Simulation summary

At the DFT (LDA) level, the (10-10) surface of LaNiAl4Ge2 (R-3m) (5.9 Å film) shows a D(E) averaged from about 0.2 eV below to about 0.2 eV above E_F of 0.528 states/eV per atom.